First-principles data

splitting of Si3H8* into SiH3SiH2* and SiH3* on the (010) face of NiSi terminated by nickel and silicon (b the shortest axis, c the longest) by r2SCAN+rVV10//rev-vdW-DF2 (remark: not checked against measurements; an adsorbate has partly split; a pose with a barely broken bond is lower) -> reaction energy with each species adsorbed separately -0.90 eV
the reaction Ru(C2H5)Cp(CO)2* → Ru(cyclo[CCHCHCHCH])(C2H5)(CO)2* + H* on Ru(0001) by RPBE//rev-vdW-DF2 (remark: this method puts whole depositions too far uphill; a ligand is bound by another atom than usual) -> reaction energy with each species adsorbed separately -1.13 eV
a-Si:H with C_H = 10 at.% (simulation cell: H12Si108), reaction Si-H + H2O → Si-OH + H2 of one molecule with one Si-H bond, at one 1.5 Å bond picked for a low product, with the attacked Si bonded to 1 H and 3 Si, and the leaving H to 1 Si by rev-vdW-DF2 on r2SCAN+rVV10 geometries (remark: the same calculation in r2SCAN+rVV10 missed its lab check on reaction energies; a learned potential made the glass; some cells of the glass have a lower form) -> reaction energy (relative to the gas-phase molecule and pristine glass, by-product in the gas phase, negative if exothermic) -0.67 eV
reaction Si2H6* → SiH3SiH2* + H* on Si-terminated CoSi2(111) precovered with 6.3 CH2CHCH2 per nm², supercell area of 1.12 nm² by optB88-vdW//rev-vdW-DF2 (remark: not checked against measurements; the surface itself rearranges; the layer rearranges into a higher form than its reference, and a lower one may exist; the search may have missed a lower arrangement of the layer) -> reaction energy with each species adsorbed separately 0.87 eV
amorphous Al2O3 with 7.2 OH per nm², reaction O-H* + MoCl5 → O-MoCl4* + HCl at a full inhibitor layer of 1-octanethiol (bound by OctSH + OH* → C8H17S* + H2O; 4.5 per nm²), less one molecule per cell,, 1.11 nm² cell by r2SCAN+rVV10 (remark: not checked against measurements; one patch of a glass that a learned potential made; the slab has a lower form) -> reaction energy between isolated reactants and isolated products 0.85 eV
(110) RuAl with 1.0 Br nm⁻² on its terrace, etch step *Al + *Br → AlBr(g) (the Al is an adatom, and takes Br from the terrace), 1.00 nm² supercell by rev-vdW-DF2//r2SCAN+rVV10 (remark: not checked against measurements; its electronic state is in doubt; r2SCAN+rVV10's magnetism here may be an artefact) -> E_rxn to the isolated products 3.07 eV, surface reaction energy before product desorption 0.06 eV, ΔE_des of the gaseous product 3.02 eV
Cu2O(100) model of the Cu native oxide, with 5.6 bridging OH sites per nm², reaction [C2H5O]* + Ru(tmm)(CO)3 → [C2H5O]Ru(tmm)(CO)2* + CO (Ru(tmm)(CO)3 = tricarbonyl(trimethylenemethane)ruthenium) at a full inhibitor layer of ethanol (bound by EtOH + OH* → C2H5O* + H2O; 5.6 per nm²), less one molecule per cell,, surface cell area 1.43 nm² by rev-vdW-DF2//r2SCAN+rVV10 (remark: not checked against measurements; a surface atom is drawn up, over an unknown barrier) -> E(adsorbed products) − E(separated reactants) 1.92 eV, reaction energy between isolated reactants and isolated products 3.04 eV
methylated amorphous SiO2 as a model for SiOCH, with 2.8 Si–CH3 nm⁻² and 1.4 OH nm⁻², reaction O-H* + Ta(NMe2)5 → O-Ta(NMe2)4* + HNMe2 (Ta(NMe2)5 = pentakis(dimethylamido)tantalum) at a full inhibitor layer of bis(dimethylamino)dimethylsilane (bound by SiMe2(NMe2)2 + H* → SiC4H12N* + C2H7N; 0.7 per nm²), surface cell area 1.45 nm² by rev-vdW-DF2//r2SCAN+rVV10 (remark: not checked against measurements; one patch of a glass that a learned potential made; the slab may have a lower form) -> E(adsorbed products) − E(separated reactants) -0.78 eV, reaction energy between isolated reactants and isolated products -0.50 eV
SrTiO3 with an amorphous structure, reaction Ti-O + H2O → Ti-OH + H-O of one molecule with one Ti-O bond, Ti–O scission at a site chosen as representative, 1.83 Å bond, target Ti bound to 5 O, leaving-group O shared by 2 Ti and 2 Sr at 90°, 94° and 129° to the cleaved bond by r2SCAN on r2SCAN+rVV10 geometries (remark: the same calculation in r2SCAN+rVV10 missed its lab check on reaction energies; a learned potential made the glass; other bonds change too; the search is unsure in glasses with a metal; the attacked bond doesn't fully break) -> product-state energy with the free molecule plus empty glass as the zero of energy (negative = more stable) 0.03 eV
reaction Si2H6* + Cl* → SiH3SiH2* + HCl* on Si-terminated C54-TiSi2(111) precovered with 10.3 Cl per nm², supercell area of 1.36 nm² by r2SCAN+rVV10//rev-vdW-DF2 (remark: not checked against measurements; the surface itself rearranges; the layer rearranges into a lower form than its reference; an adsorbed state may be short-lived; it may split as it lands; the layer rearranges into a higher form than its reference, and a lower one may exist; the layer has a lower arrangement that the search missed; may include a further rebuilding of the surface) -> reaction energy with each species adsorbed separately 0.48 eV
elementary step COH* → OH* + C* on Al3Ta(110) with Al termination by RPBE//rev-vdW-DF2 (remark: not checked against measurements) -> reaction energy with each species adsorbed separately -1.17 eV
Al(CH3)2Cl2 + ScCl2 → Al(CH3)Cl2 + Sc(CH3)Cl2 reaction with all species adsorbed on Al/Sc-terminated Al3Sc(111) by r2SCAN+rVV10//rev-vdW-DF2 (remark: this method puts whole depositions too far uphill) -> reaction energy with each species adsorbed separately -0.42 eV
cleavage of hydrogen from surface-bound SiH4, with SiH3 and H both staying adsorbed, on Mo3Si(110) terminated by silicon by rev-vdW-DF2 (remark: not checked against measurements) -> reaction energy with each species adsorbed separately 0.13 eV
transfer of one fluorine atom from adsorbed MoNF to the Mo/N-terminated β-Mo2N(001) surface to leave adsorbed MoN by optB88-vdW//rev-vdW-DF2 (remark: this method puts whole depositions too far uphill) -> reaction energy with each species adsorbed separately 0.69 eV
Si(100) (2×1) dimer surface, one OH and one H per dimer, OH on the same-side atom of successive dimers, reaction O-H* + O-Si(SiCl3)Cl2* → (O)2Si(SiCl3)Cl* + HCl (later ligand exchange; following O-H* + Si2Cl6 → O-Si(SiCl3)Cl2* + HCl; the grafted Si is bonded to one O of the surface; SiCl3 = trichlorosilyl), 1.18 nm² supercell by r2SCAN+rVV10 (remark: not checked against measurements) -> overall reaction energy to separated products, best site found 0.48 eV
GeS2 with an amorphous structure, reaction S-S + HF → S-F + H-S of one molecule with one S-S bond, average of 3 typical bonds by PBE0-D3(BJ) on r2SCAN+rVV10 geometries (remark: the same calculation in r2SCAN+rVV10 missed its lab check on reaction energies; a learned potential made the glass; many such bonds gave no path) -> product-state energy with the free molecule plus empty glass as the zero of energy (negative = more stable) 1.26 eV